We ran HSE06 on As substituting for P in InB4N4P [R3m] (25% As) and found that its N(E) within ~0.4 eV of E$_F$ is 0.106 states/eV per atom. When Sc2W2C3 [C2/m] is calculated with r²SCAN, the N(E) within ~0.2 eV of E$_F$ is 0.305 states/eV per atom. When the WPt$_2$Ni (100) surface [#139] (9.5 Å slab) is calculated with PBEsol, the E$_{vac}$ − E$_F$ is 5.40 eV. We ran PBEsol on Lu on the Sc site (Lu$_{Sc}$) (next to 8 Co) in Sc$_4$RuCo$_3$ [#123] (site fraction 1/16) (remark: doubtful) and found that its N(E) within ~0.4 eV of E$_F$ is 0.618 states/eV per atom. We ran PBEsol on Mg$_4$TeS$_3$O$_{16}$ [#215] and found that its calculated electronic band gap is 3.39 eV. When a neutral Sn-on-Al antisite defect (Sn$_{Al}$) in Ag$_9$Al$_2$Sn [#123] (cell size N$_{atoms}$ = 24) is calculated with r²SCAN, the N(E) within ~0.4 eV of E$_F$ is 0.271 states/eV per atom. We ran vdW-DF2 on In on the Sn site (In$_{Sn}$) in SnGeS$_2$Se$_2$ [#11] (site fraction 1/4) (remark: doubtful: the moment doesn't fit the electron count, so bands are partly filled on this k-mesh) and found that its net spin magnetic moment per cell is 0.778 μ_B and its maximum local spin moment is 0.211 μ_B. When Ti$_{10}$Mn$_8$FeRu [#139] is calculated with PET-OMat-S (machine-learned potential), the Voigt–Reuss–Hill shear modulus is 60.11 GPa, the Young's modulus E in the Hill approximation is 160.2 GPa, the max. Γ phonon freq. (computed cell) is 317.3 cm^-1, the formation energy referenced to the P4/mmm phases of Ti$_5$Mn$_4$Fe and Ti$_5$Mn$_4$Ru is 1.611 meV/atom, the Poisson's ratio from the Hill-averaged bulk and shear moduli is 0.332 and the isotropic aggregate V$_P$ is 5.999 km s⁻¹. We ran r²SCAN on the (100) surface of YZnSbO [P4/nmm] (8.1 Å film) and found that its surface energy σ is 0.79 J/m². We ran HSE06 on La$_5$IrGa$_2$ [#55] (remark: doubtful: it includes the strain energy of another functional's geometry) and found that its formation enthalpy is -0.62 eV atom⁻¹. When Pu$_2$Rh$_2$In [#127] is calculated with PBEsol, the magnetic moment per atom is 1.96 μB/atom. We ran r2SCAN+rVV10 on a 2D sheet of SnGeSeTe [#6] (1 ML) and found that its average nearest-neighbor distance is 2.698 Å, its separation of the outermost nuclei along the surface normal is 8.718 Å, its lattice constant a is 4.115 Å and its b lattice parameter is 4.726 Å. When the (100) surface of SmZn2Al2 [I4/mmm] (4.1 Å film) is calculated with r²SCAN (remark: not the ground state; doubtful: it includes the strain energy of another functional's geometry), the surface energy σ is 1.26 J/m². We ran HSE06 on a neutral La-on-Al antisite defect (La$_{Al}$) (site 1 of 3) in La$_2$AgCu$_3$Al$_4$ [#115] (relative to the pure elements, supercell of 30 atoms) (remark: doubtful: it includes the strain energy of another functional's geometry) and found that its E$_{form}$ is 1.83 eV. We ran HSE06 on the Li$_3$SbNi$_2$O$_6$ (010) surface [#12] (13.4 Å slab) and found that its electron affinity is 2.34 eV. When the ZrBr$_2$ (10$\bar{1}$1) surface [#148] (14.5 Å slab) is calculated with HSEsol+SOC, the electron affinity is 4.30 eV.